DFT results

| Crystal | Space group | Functional | Lightness in the CIE L*a*b* color space | CIE a* | CIELAB b* | C*ab |
|---|---|---|---|---|---|---|
| Ba2SrCaAu | P4/mmm | DFT (r2SCAN) | 85 | 2 | 13 | 13 |
| ScZrZn6 | P-6m2 | DFT (r2SCAN) | 78 | 0.00 | 4 | 4 |
| UCu4Au | F-43m | DFT (r2SCAN) | 77 | -3 | -2 | 4 |
| Yb3Si5 | P-62m | DFT (r2SCAN) | 76 | -2 | -3 | 4 |